DFT results

We ran r²SCAN+rVV10 on C6H4Br2ClN (P21/c) and found that its formation energy relative to the convex hull is 262 meV atom⁻¹, its cohesive energy of the solid is 4.66 eV atom⁻¹ and its crystal density is 2.51 g cm⁻³.

We ran r²SCAN+rVV10 shifted to the HSE06 gap on KTlSnSe₂ (C2/m) and found that its refractive index extrapolated to infinite wavelength is 2.66, its optical dielectric constant is 7.08, its real refractive index (589 nm) is 2.93, its optical anisotropy Δn in the long-wavelength limit is 0.185, its birefringence Δn at 589 nm is 0.195 and its optical absorption edge at 1 μm⁻¹ (direct transitions only) is 1.62 eV.

We ran r²SCAN + SOC on Rb₂TlPaF₈ (I4̄m2) and found that its VB spin splitting is 1 meV and its spin splitting of the conduction band is 40 meV.

We ran DFT (r2SCAN) on Sr₃Mg₂Ag₄ (C2/m) and found that its ħω_p (intraband, unscreened) is 4.32 eV, its lowest bare plasma energy over all polarisations is 3.64 eV, its energy of the lowest plasmon mode is 4.46 eV, its width of the transparency window above the plasmon is 0.00 eV, its −Re(ε)/Im(ε) at a wavelength of 633 nm is 1.3 and its percentage of solar radiation absorbed by an opaque slab is 26 %.